r²SCAN on HSE06 geometries gives B-site Cr in cubic BN (charge +1, spin 1, about Td symmetry, nucleus: B with 4 N at 1.56 to 1.57 Å, 3.62 Å from the atom with the most spin, mean of 6 alike) (remark: in a test radical the isotropic part was over 25% off the all-electron value) an isotropic component of the boron-11 hyperfine interaction of 0.22 MHz and an axial part b of the boron-11 hyperfine tensor (where A∥ = a + 2b) of 0.58 MHz.